Computed values

La on Si's site in a stack of amorphous SiO2 between Mo(110) electrodes with 1.8 more O per nm², 3.9 Å from the electrode's outer plane at interface 1, in the amorphous SiO2, at a site bonded to 4 O, 8.9×10¹³ per cm² | LAK (remark: one site in one model; the defect moves or rebonds away from this site; includes a wider rearrangement of the stack; not checked against measurements) | formation energy at the electrode's Fermi level (against double hcp La and Si) -4.76 eV
reaction RuCp2* → Ru(cyclo[CCHCHCHCH])(Cp)* + H* on Ru(0001) precovered with 7.5 H per nm², 1.59 nm² surface supercell | r²SCAN+rVV10//rev-vdW-DF2 (remark: the same calculation in rev-vdW-DF2 missed its lab check on clean surfaces' barriers; any barrier to entering the layer is left out) | E_a,app (from the gas-phase reactant) -1.14 eV
t-phase (P42/nmc) ZrO2 with Mo dopants on 12.5% and compensating vacancies on 6.25% of the cation sublattice, 0 GPa, Zr26Mo4O64 quasirandom supercell, single configuration | r²SCAN+rVV10 (remark: the tetragonal cell is distorted, and is tetragonal only on average) | effective coordination number around Mo 4.6 | average bond length l_av of Mo 1.837 Å | effective coordination number around Zr 6.6 | average bond length l_av of Zr 2.147 Å | effective coordination number around O 2.8 | average bond length l_av of O 2.071 Å
the gas-phase ion-pair formation e⁻ + MoCpH(CO) → MoCp(CO)⁺ + H⁻ + e⁻ | PBE0-D3(BJ)//ωB97X-D3(BJ) (remark: not checked against measurements) | thermodynamic energy threshold E_thr at 0 K 8.42 eV
Si-terminated bare CoSi2(111) surface (outermost trilayer Si-Co-Si), C atom (in C2H6N; bonded to 3 H and N; one of 2 alike) of reacted Ta(NMe2)5 (split into C8H24N4Ta (on Co and Si) and C2H6N (on Si)), at a coverage of 0.91/nm² | r²SCAN ΔSCF on r²SCAN+rVV10 geometries (remark: its lab check passed, but had no case like this; other products may be lower) | E_B(C 1s) (E_F = 0, calibrated to one experimental line) 285.23 eV
IGZO (InGaZnO4) (space group P2/m, monoclinic), P on the O site (P_O), ordered-cation cell, O site, neighbours 2 Ga + 2 Zn, d_avg = 2.03 Å, M = 1 μB (q = 0), M = 0 μB (q = -1), metastable at q = -1 | HISS (remark: one charge is never the lowest (negative U); this method missed its lab check) | acceptor ionization energy (0/-) 3.11 eV | (0/-) level's depth below the conduction band minimum 0.94 eV
the gas-phase dissociation BH2(NEtMe)⁺ → BH2 + NEtMe⁺ (rearranged) | ωB97M-V//ωB97X-D3(BJ) (remark: not checked against measurements) | dissociation energy at 0 K 1.82 eV
threefold-coordinated N with a dangling bond (bonded to three Ga) near the Al2SiO5/GaN(0001) interface, 1.1 Å into the GaN from interface 2, the N face, (000-1), of GaN against Al2SiO5, total charge 0, reaction: N• + H2 → N-H + H | RPBE (remark: one path at one site in one model; a doubtful saddle; no saddle lies above both ends; the released atom ends up bonded, not free; not checked against measurements) | reverse barrier 0.69 eV